Simulation summary

PBEsol predicts that a (001) slab of zirconium(IV) fluoride [P2$_{1}$/c] (thickness t = 11.5 Å) has a surface energy per unit area of 0.6 J m-2.
r²SCAN gives a S-for-O substitution (next to 1 W) in hexagonal tungstic oxide [P6$_{3}$/mcm] (1 out of 18) a cell length a of 7.554 Å, a cell parameter along the c axis of 7.438 Å, a mean separation between the doped site and its nearest neighbour (NN) of 2.203 Å and a relative variation of the volume per atom of 5.260 %.
HSE06 predicts that a (001) film of RaCrS2 (about 9 Å thick (on the ordered crystal's own axes), with O for the outermost S) has a magnetic moment per atom of 1.0 μ_B/atom.
HSEsol predicts that a (100) slab of CuBiS$_{2}$ [Fdd2] (thickness t = 7.6 Å) has a calculated band gap of 1.9 eV. Experiment gives bulk CuBiS2 (Pnma) a band gap of 1.65 eV (approximate value).
PBEsol predicts that a (100) slab of ditantalum silicide [I4/mcm] (thickness t = 12.3 Å) has a density of states N(E) averaged over approximately E$_{F}$ ± 0.2 eV of 0.798 states/eV per atom.
PBEsol gives a Ge-for-Bi substitution (site 2 of 3) in AgBi$_{3}$O$_{4}$Br$_{2}$ [Amm2] (1 out of 9) (remark: doubtful: it relaxed to a cell whose proportions differ from the given one's by over 8%) a M$_{tot}$ per cell of 1 Bohr magnetons and a maximum site-projected spin moment of 0.184 Bohr magnetons.
PBEsol predicts that the (010) surface of BaCoO3 [Cmcm] (9.6 Å film) (remark: doubtful) has a surface energy per unit area of 0.5 J m-2.
r²SCAN predicts that Ga$_{4}$PAsSb$_{2}$ [Amm2] has a calculated maximum bandgap in the neighbourhood of the Fermi energy of 0.360 eV and a calculated E$_{gap}$ (HOMO-LUMO) of 0.360 eV.
HSE06 gives a (010) slab of CsHg$_{2}$GaSe$_{4}$ [I222] (thickness t = 12.4 Å) a surface energy per unit area of 0.1 J m-2.
PBEsol gives a (010) slab of In$_{2}$MnZr$_{2}$S$_{6}$ [C2/m] (thickness t = 10.9 Å) (remark: not the ground state) a surface energy per unit area of 0.8 J m-2.
PBEsol gives a (001) slab of Rh$_{8}$Co [I4/mmm] (thickness t = 7.5 Å) (remark: not the ground state) a calculated band gap of 0.0 eV.
MS-B86bl gives the (010) surface of Au3In2Sn [P21/m] (3.8 Å film) (remark: doubtful: it includes the strain energy of another functional's geometry) a surface energy per unit area of 0.5 J m-2.
PBEsol predicts that a (100) slab of ordered In$_{0.4}$Ga$_{0.6}$P [I$\bar{4}$m2] (thickness t = 4.0 Å) has a surface energy per unit area of 0.6 J m-2.
LDA predicts that a Sb-for-Pb substitution (next to 4 S and 2 Te) in ordered PbS$_{0.5}$Te$_{0.5}$ [P$\bar{1}$] (1 out of 16) has a calculated maximum bandgap in the neighbourhood of the Fermi energy of 0.355 eV and a calculated E$_{gap}$ (HOMO-LUMO) of 0.000 eV.
r²SCAN predicts that a Pb-for-Y substitution in yttrium vanadate [Cmcm] (1 out of 6) has a cell length a of 5.805 Å, a b of 8.674 Å, a cell parameter along the c axis of 7.183 Å, a doped-site bond distance d$_{avg}$, averaged over the 6 nearest neighbours of 2.351 Å and a relative variation of the volume per atom of 1.070 %.
HSE06 predicts that a (001) slab of Ca$_{3}$TaN$_{3}$ [Cmcm] (thickness t = 5.1 Å) has a conduction band minimum below the vacuum level of 1.8 eV.